DFT results

1. CaNb2O4 [Pbcm], interstitial H: DD-RSH-CAM E(+/−) - E_VBM 0.74 eV, E_CBM - E(+/−) 1.51 eV
2. Ca2O7V2 [C2/m], vanadium-site molybdenum: hybrid DFT (HSE06) E(+/0) - E_VBM 3.84 eV, E_CBM - E(+/0) 0.94 eV, E(0/−) - E_VBM 3.89 eV, E_CBM - E(0/−) 0.89 eV
3. Ba2O6SrW [R-3], hydrogen in an interstitial position, in the growth that favours it most: r2SCAN with HSE06 band edges formation energy ΔE_f with the Fermi level at the center of the bandgap 0.15 eV
4. CaF2 [Fm-3m], calcium–fluorine divacancy: hybrid DFT (HSE06) (remark: the host may rearrange around v_Ca–v_F(+2); a lower state of v_Ca–v_F(+2) may be missing) net magnetic moment of the defect with charge +2 1 μ_B
5. rutile F2Mg(101) surface, top layer F, then Mg, from the bulk band edges: hybrid DFT (HSE06) ionization potential 10.54 eV
6. orthorhombic GeS2, sulfur-site fluorine, site 16b at 0.09 0.27 0.41, in the growth that favours it most: r2SCAN+rVV10 with HSE06 band edges formation energy ΔE_f with the Fermi level at the center of the bandgap 1.15 eV
7. Pr2Be2GeO7 [P-421m], (201) surface, ending in half a plane of O over half a plane of O and O: DFT (r2SCAN) surface energy σ 1.24 J/m^2
8. Ge3O4 [P42/mbc], N on O's site, site 8h at 0.1 0.62 0, in the growth that favours it most: r2SCAN with HSE06 band edges (remark: further charges may be stable) ΔE_f(q = 0) with the Fermi energy at the VBM 1.50 eV, ΔE_f(q = -1) with the Fermi energy at the VBM 2.37 eV
9. CrO6ScSr3(10-11) surface [R-3c], top layer half a plane of Cr, then O, from the bulk band edges: hybrid DFT (HSE06) ionization potential 4.64 eV
10. B-Nb2O5 [C2/c], Mo on Nb's site: hybrid DFT (HSE06) E(+/0) - E_VBM 3.00 eV, E_CBM - E(+/0) 1.10 eV, E(0/−) - E_VBM 3.57 eV, E_CBM - E(0/−) 0.53 eV, E(−/2−) - E_VBM 3.58 eV, E_CBM - E(−/2−) 0.52 eV
11. Al2Ge2O7 [C2/c], interstitial H: r2SCAN with HSE06 band edges number of unpaired electrons per defect of charge +1 0.00, number of unpaired electrons per defect of charge 0 1, number of unpaired electrons per defect of charge -1 0.00
12. Ge2O7SnZr(100) surface [C2], top layer O, then half a plane of O, Ge, half a plane of O and ZrSnO: DFT (r2SCAN) change in distance of the outermost O atoms from the slab midplane on relaxation -1.43 Å
13. ClOSc [Pmmn], chlorine-site sulfur, in the growth that favours it most: r2SCAN+rVV10 with HSE06 band edges ΔE_f(q = +2) with the Fermi energy at the VBM -0.94 eV, ΔE_f(q = +1) with the Fermi energy at the VBM -0.17 eV, ΔE_f(q = 0) with the Fermi energy at the VBM 1.63 eV, ΔE_f(q = -1) with the Fermi energy at the VBM 4.34 eV
14. Ba5V3O12F [P63/m], self-trapped hole: DFT (r2SCAN) polaron stabilization energy 0.62 eV, level position above the VBM 1.55 eV, strain energy of the distorted lattice 0.93 eV
15. NaBr·2H2O [P21/c], (010) surface, ending in H (out of HO) over O (out of HO) and H, from the bulk band edges: r2SCAN+rVV10 ionization potential 6.29 eV
16. orthorhombic perovskite GaO3Pr(100) surface, top layer 2 O, then Pr: DFT (r2SCAN) change in distance of the outermost O atoms from the slab midplane on relaxation -0.22 Å